With r2SCAN+rVV10 with HSE06 band edges, we obtain for vanadium substituting for Hf in Hf2S6Ti (No. 12) (optimal growth conditions for forming the defect) a formation energy in the +1 charge state with the Fermi level at the valence band maximum of 0.28 eV, a formation energy in the 0 charge state with the Fermi level at the valence band maximum of 0.66 eV and a formation energy in the -1 charge state with the Fermi level at the valence band maximum of 1.22 eV.